Computed values

[hybrid DFT (HSE06)] protactinium (I4/mmm), Sc(Pa) center, substituted fraction x = 1/32: N(E) within ~0.4 eV of EF = 1.397 states/eV per atom